DFT results

* cubic Ag (silver) (space group Fm-3m): WC DOS near EF (about ±0.4 eV) 0.287 states/eV per atom
* theta-TaN (space group P-6m2), Bi substituting for Ta, 1 in 18: DFT-PBE DOS near EF (about ±0.4 eV) 0.101 states/eV per atom
* rhombohedral Sb (space group R-3m), neutral Sb vacancy, under -2% of biaxial strain in the (0001) plane, 32-atom cell: DFT-PBEsol DOS near EF (about ±0.4 eV) 0.357 states/eV per atom
* silver subfluoride (Ag2F): PBEsol+D3(BJ) DOS near EF (about ±0.4 eV) 0.121 states/eV per atom
* Hf2ZrC3 (space group P2/m): rSCAN DOS near EF (about ±0.4 eV) 0.125 states/eV per atom
* orthorhombic Ta2AsP (space group Imm2), Hf_Ta (next to 2 As and 4 P), 5.56% Hf: DFT-PBE DOS near EF (about ±0.4 eV) 0.225 states/eV per atom
* RuIr2NiSi8 (space group Cmmm): vdW-DF-cx DOS near EF (about ±0.4 eV) 0.363 states/eV per atom
* bismuth-I: DFT-PBE (remark: doubtful) DOS near EF (about ±0.4 eV) 0.204 states/eV per atom
* NaCl-type hafnium carbide, Ti_Hf, 1 in 16: TPSS DOS near EF (about ±0.4 eV) 0.142 states/eV per atom
* rhombohedral In3Ga2AsSb4 (space group R3m): DFT (LDA) DOS near EF (about ±0.4 eV) 0.086 states/eV per atom
* monoclinic Hf2Nb2Mo2C5 (space group Cm), W_Mo (site 2 of 2), 25% W: r2SCAN+rVV10 DOS near EF (about ±0.4 eV) 0.331 states/eV per atom
* PtSeS (space group P3m1), Sb substituting for S (site 2 of 3), 16.7% Sb: DFT (LDA) DOS near EF (about ±0.4 eV) 0.244 states/eV per atom
* trigonal WN (tungsten mononitride) (space group P3m1), neutral H_i, 36-atom cell: r2SCAN+D3(BJ) DOS near EF (about ±0.4 eV) 0.577 states/eV per atom
* Si4Ge3C (space group P-43m), neutral Ge vacancy, 32-atom cell: GFN1-xTB (tight binding) DOS near EF (about ±0.4 eV) 0.300 states/eV per atom
* rhombohedral Zr4WC5 (space group R-3m): WC DOS near EF (about ±0.4 eV) 0.248 states/eV per atom
* triclinic AlSb (aluminum antimonide) (space group P1), neutral H_i, 30-atom cell: DFT-PBE DOS near EF (about ±0.4 eV) 0.421 states/eV per atom
* ZrTi2N3 (space group I4/mmm), neutral Ti vacancy, 30-atom cell: r2SCAN+D3(BJ) DOS near EF (about ±0.4 eV) 0.271 states/eV per atom
* TiNbSi2 (space group Immm), As substituting for Si, under +0.5% of biaxial strain in the (001) plane (on the ordered crystal's own axes), 25% As: rSCAN DOS near EF (about ±0.4 eV) 0.482 states/eV per atom
* cubic LuAu2In (space group Fm-3m): TPSS DOS near EF (about ±0.4 eV) 0.348 states/eV per atom
* monoclinic Si4GeSn3 (space group P2), Bi_Si (site 1 of 3), 25% Bi: DFT-PBE DOS near EF (about ±0.4 eV) 0.222 states/eV per atom
* WTi3N4 (space group P-3m1): DFT-PBE DOS near EF (about ±0.4 eV) 0.434 states/eV per atom
* monoclinic NbSnS4 (space group P2/m): PBE+D3(BJ) DOS near EF (about ±0.4 eV) 0.357 states/eV per atom
* tetragonal tin monoxide, Sb_Sn, 12.5% Sb: r2SCAN+D3(BJ) DOS near EF (about ±0.4 eV) 0.104 states/eV per atom
* hexagonal close-packed aluminum, Cd_Al, 1 in 48: PBE+D3(BJ) (remark: doubtful) DOS near EF (about ±0.4 eV) 0.381 states/eV per atom
* tetragonal Nb5CN4 (space group I4/m): DFT-PBE DOS near EF (about ±0.4 eV) 0.412 states/eV per atom
* tetragonal Zr3NbN4 (space group I4/mmm), O_N (site 3 of 4), 12.5% O: WC DOS near EF (about ±0.4 eV) 0.400 states/eV per atom
* hexagonal ZrCl3 (zirconium trichloride) (space group P63/mcm): DFT (LDA) (remark: doubtful) DOS near EF (about ±0.4 eV) 0.272 states/eV per atom
* tetragonal MoWFe2Ga4Ge4 (space group I-42m): DFT (LDA) DOS near EF (about ±0.4 eV) 0.704 states/eV per atom, spin polarisation of the electronic states near the Fermi level -22.67 %, largest on-site spin moment 1.511 μ_B
* rhombohedral GeSi7 (space group R3), neutral V_Si (site 3 of 3), 32-atom cell: DFT-PBEsol DOS near EF (about ±0.4 eV) 0.185 states/eV per atom
* L10 NiFe, neutral O_i, 32-atom cell: DFT-r2SCAN DOS near EF (about ±0.4 eV) 0.604 states/eV per atom, spin polarisation of the electronic states near the Fermi level -57.08 %, net spin magnetisation per cell 57.28 μ_B, largest on-site spin moment 2.961 μ_B
* monoclinic TiTa4VC4 (space group C2/m): DFT-PBE DOS near EF (about ±0.4 eV) 0.286 states/eV per atom
* TaTi7Si8 (space group Pmmm), Mg substituting for Ti (site 5 of 5), 1 in 14: DFT-PBEsol DOS near EF (about ±0.4 eV) 0.586 states/eV per atom